We ran r2SCAN+rVV10 on r2SCAN geometries on an interstitial Bi in OSG (SiCOH) (a quarter of bridging linkages CH2) (net charge +1, Fermi energy at midgap, cell average over ground-state sites) (remark: not checked against measurements; the glass is a bond-switching model) and found that its incorporation energy with respect to bulk Bi is 2.86 eV and its solution energy relative to an isolated Bi atom is 0.32 eV.
We ran DFT-r2SCAN on F bound to the Mo vacancy in cubic Mo3Si (Pm-3n, #223) (F coordinated by 3 Mo and 3 Si, vacancy formation energy included, F from HF releasing H2, removed Mo referenced to elemental Mo) (remark: not checked against measurements) and found that its solution energy without ZPE correction is 3.71 eV and its ZPE-corrected solution energy is 3.64 eV.
We ran DD-PBE0 on r2SCAN geometries on an interstitial Tl in OSG (SiCOH) (a quarter of bridging linkages CH2) (net charge +3, Fermi energy at midgap, cell average over ground-state sites) (remark: not checked against measurements; the glass is a bond-switching model) and found that its solution energy relative to an isolated Tl atom is 3.39 eV.
When an additional tungsten atom in the amorphous Ti42Si8N50 matrix (relaxation started from the biggest holes in the network, averaged over sites) is calculated with DFT-r2SCAN (remark: not checked against measurements; a learned potential made the glass; the glass settled further at some sites), the incorporation energy with respect to bulk W is 1.09 eV.
When an additional potassium atom in the amorphous Zr2Al2O7 matrix (net charge +1, Fermi energy at midgap, cell average over ground-state sites) is calculated with r2SCAN+rVV10 on r2SCAN geometries (remark: not checked against measurements; a learned potential made the glass), the incorporation energy with respect to bulk K is -0.95 eV and the solution energy relative to an isolated K atom is -1.87 eV.
We ran rev-vdW-DF2 on r2SCAN+rVV10 geometries on one CO2 molecule in hydrogen-free a-SiOC containing 9 at.% carbon (Si42C10O64 cell) (at the minimum-energy site of one simulation cell, centre 2.91 Å from the closest atom of the guest-free glass, closest contact C···O = 2.93 Å) (remark: not checked against measurements; the glass is a bond-switching model; for the intact gas, which may also react with the glass) and found that its gas insertion energy E_ins (w.r.t. the free gas, negative for binding) is -0.47 eV.
We ran DFT-r2SCAN on an extra Hf atom in amorphous Ru50Ta50 (relaxed from the largest voids, mean over sites) (remark: not checked against measurements; a learned potential made the glass) and found that its incorporation energy with respect to bulk Hf is 0.14 eV.
When one HF molecule in hydrogenated amorphous carbon with 36 atomic percent hydrogen (simulated as C96H54) (at the minimum-energy site of one simulation cell, centre 2.75 Å from the closest atom of the guest-free glass, closest contact H···C = 2.04 Å) is calculated with r2SCAN on r2SCAN+rVV10 geometries (remark: not checked against measurements; the glass is a bond-switching model), the gas insertion energy E_ins (w.r.t. the free gas, negative for binding) is -0.44 eV.